Simulation summary

When Fe3GaB [Pm-3m] (magnetic moments reversed on every other (111) plane) is calculated with SCAN, the net moment is 0.00 μB/atom. When magnetite (Fe3O4) [Fd-3m] is calculated with r2SCAN, the net moment is 0.57 μB/atom. In experiments on it, the saturation moment per atom is 0.586 μB (approximate). We ran r2SCAN on Co3Ag3Al2 [Fmmm] and found that its net moment is 0.55 μB/atom. When ReNiBi [F-43m] is calculated with rSCAN, the net moment is 1.20 μB/atom. We ran PBE on Ti4Rh5Ni [P4/mmm] and found that its net moment is 0.03 μB/atom. When VCo2Ni [R-3m] is calculated with PBE, the net moment is 0.00 μB/atom. We ran LDA on MnFeNi6 [P4/mmm] (under 10 GPa) and found that its net moment is 1.14 μB/atom. When Nb2TiVS8 [Cm] is calculated with HSE06, the net moment is 0.17 μB/atom.